DFT (PBEsol) run on SrLa2Cu (P4mm, no. 99) finished: bulk modulus K = 28 GPa